DFT results

With transition-state theory on r²SCAN+rVV10, we obtain for the reaction C5H13O3Si* + H* → C5H14O3Si at a full inhibitor layer of trimethoxy(propyl)silane (bound by Si(nPr)(OMe)3 + H* → SiC5H13O2* + CH4O; 2.5 per nm²) on amorphous HfO2 with 6.7 OH per nm² (1.19 nm² cell) (remark: this method missed its lab check on layers' densities and losses; a higher saddle may lie on the way; one patch of a glass that a learned potential made; the loss may only thin the layer) a log10 of the net rate per site in s⁻¹ at 150 °C, ignoring competing reactions of -3.9, a log10 of the net rate per site in s⁻¹ at 250 °C, ignoring competing reactions of 1.1, a log10 of the net rate per site in s⁻¹ at 350 °C, ignoring competing reactions of 4.4 and a log10 of the net rate per site in s⁻¹ at 450 °C, ignoring competing reactions of 6.5.